Simulation summary

crystal	space group	system	theory	remark	result
ordered Mg0.5Zn0.5O	P-4m2	+0.75% (001) biaxial strain	PET-OMat-S (machine-learned potential)	-	volume per atom 12.4 A^3/atom
perovskite KZnF3	Pm-3m	[001] axis strained uniaxially by -2%	PBE+D3	-	elastic strain energy 1.631 meV atom⁻¹; applied uniaxial stress (σ > 0 for tension) -1.931 GPa
V3As2Se3	P-62m	-	DFT (PBEsol)	not the ground state	lattice parameter along the a axis 7.011 Å; c-axis lattice parameter 3.200 Å; crystal density 6.578 g/cm3; mean nearest-neighbour distance 2.480 Å; shortest bond length from V to its first coordination sphere 2.414 Å; longest V–X distance (X = first-shell neighbor) 2.680 Å
CdI2-type MgI2	-	-	PBEsol+D3	-	C33 28.27 GPa; C44 7.99 GPa; VRH Poisson's ratio 0.251
Hf2ZrS6	P-3m1	+0.75% uniaxial strain along [1-100]	DFT-LDA	-	theoretical bandgap 0.62 eV
2H-YCuO2	-	P = 6 GPa	DFT (PBE)	doubtful	me* 0.74 m_e
Mg2GeSiO6	R3	R3 site ordering, fraction of unlike pairs = 100%	rigid-ion Morse (force field)	-	volume per atom 9.2 A^3/atom
W3NbGe2Si6	C2/m	-	DFT (PBE)	-	mean bond length between the Nb site and its 10 nearest neighbours 2.678 Å